Calculated properties

Q: What does HSE06 ΔSCF on r2SCAN+rVV10 geometries give for a surface Hf atom (bonded to 6 O, and to N of the adsorbate; 1.3 Å below the adsorbate-free surface's top heavy atom) beside intact adsorbed pyridine on clean (-111) face of HfO2 in the monoclinic phase (coverage 0.76 per nm²) (remark: its lab check passed, but had no case like this; its calibration, in a metal, may not carry over; less sure for a transition metal in a compound)?
A: The binding energy Eb of the hafnium 4f7/2 level with respect to the vacuum level of the surface without adsorbates (calibrated to one measured line) is 21.58 eV.